Computed values

Crystal & Space group & Case & Functional & Remark & Result \\
\hline
orthorhombic Ge$_4$Mo$_2$Si$_2$W & No. 42 & (110) surface, 8.0 Å thin film & r²SCAN+SOC & doubtful: it includes the strain energy of another functional's geometry & surface energy 1.97 J/m² \\
tetragonal SiTa$_2$ & No. 140 & (100) surface, 6.1 Å thin film & r2SCAN meta-GGA & - & density of states within about 0.2 eV of the Fermi level 1.343 states/eV per atom \\
monoclinic AlInSe$_2$ & No. 9 & (010) surface, 13.0 Å thin film & r2SCAN meta-GGA & - & ionization energy 5.17 eV \\
YbTl3 & Pm-3m & (111) surface, 5.4 Å film & HSE06 hybrid DFT & doubtful & density of states within about 0.2 eV of the Fermi level 0.386 states/eV per atom \\
monoclinic Cl$_3$CrRb & No. 15 & (110) surface, 12.0 Å thin film & EV93 & not the ground state & magnetic moment 0.80 μB per atom \\
orthorhombic LaNi$_4$Si & No. 65 & - & DFT-LDA & - & density of states within about 0.4 eV of the Fermi level 0.614 states/eV per atom \\
SrMgPt2Zn & I-4m2 & - & rMS-RPBEl & doubtful: it includes the strain energy of another functional's geometry & formation energy -0.67 eV per atom \\
rhombohedral Au$_6$Ba$_2$MgSi & No. 166 & (11$\bar{2}$0) surface, 10.1 Å thin film & vdW-DF3-opt1 & doubtful & density of states within about 0.2 eV of the Fermi level 0.418 states/eV per atom \\
orthorhombic Ca$_3$Ge$_2$Sr & No. 26 & (110) surface, 4.3 Å thin film & r2SCAN meta-GGA & - & surface energy 0.76 J/m² \\
Ta3V2N5 & P-6m2 & - & HISS & - & density of states within about 0.4 eV of the Fermi level 0.038 states/eV per atom \\
monoclinic Cu$_2$Li$_2$O$_6$Te & No. 12 & - & r2SCAN meta-GGA & - & largest spin moment on one atom 0.653 μB \\
trigonal Mo$_2$S$_8$WZr & No. 156 & bismuth atom occupying a molybdenum lattice site (BiMo) (site 2 of 2), 1/8 substitution & r²SCAN+rVV10 & - & lattice constant a 3.317 Å; lattice constant c 24.67 Å; mean distance from the doped site to its 6 nearest neighbours 2.626 Å; change in volume per atom 2.668 % \\
Pd8Cu & - & (110) film, about 12 Å thick ({100} on the underlying cubic axes), with Au for the outermost Pd & HSE06 hybrid DFT & - & calculated band gap 0.00 eV \\
hexagonal Ga$_2$Mg$_6$Pt & No. 189 & - & r2SCAN meta-GGA & - & volume 19.2 Å³ per atom \\
As$_2$GeNi$_5$ & - & (001) surface slab, around 11 Å in thickness, indices relative to the ordered structure's axes, outermost As exchanged for Sb & DFT-LDA & - & density of states within about 0.2 eV of the Fermi level 0.626 states/eV per atom \\
trigonal Hf$_2$SSe$_7$Ti$_2$ & No. 156 & - & rMS-RPBEl & doubtful: it includes the strain energy of another functional's geometry & formation energy -1.19 eV per atom \\
rhombohedral AsCl$_6$K$_2$Tl & No. 146 & strontium atom occupying a potassium lattice site (SrK) (site 1 of 2), 1/6 substitution & DFT-LDA & - & net spin moment of the cell 1 μB; largest spin moment on one atom 0.594 μB \\
monoclinic N$_8$Ti$_3$Zr$_5$ & No. 10 & - & HSE06 hybrid DFT & - & density of states within about 0.4 eV of the Fermi level 0.311 states/eV per atom \\
monoclinic Hg$_3$Se$_5$Zn$_2$ & No. 8 & cadmium atom occupying a mercury lattice site (CdHg) (site 2 of 3), 1/9 substitution & revTPSS & doubtful: it includes the strain energy of another functional's geometry & substitution energy -0.79 eV \\
Fr2CdSe2 & Ibam & neutral H interstitial, 30-atom cell & r²SCAN+D3(BJ)-ATM & - & net spin moment of the cell 1 μB; largest spin moment on one atom 0.731 μB \\
tetragonal C$_4$CoCsO$_4$ & No. 82 & neutral carbon vacancy defect (VC), 40-atom supercell, elemental reference states & DFT (PBEsol) & - & formation energy 1.75 eV \\
tetragonal Al$_2$NbTi & No. 119 & germanium atom occupying an aluminum lattice site (GeAl) (site 1 of 2), 1/18 substitution & r2SCAN meta-GGA & - & substitution energy -0.15 eV \\
Si3Ge2Sn & Cm & - & rSCAN & - & electron effective mass 0.22 electron masses \\
rhombohedral RuTi$_4$ & No. 166 & (11$\bar{2}$0) surface, 4.4 Å thin film & r2SCAN meta-GGA & - & work function 4.21 eV \\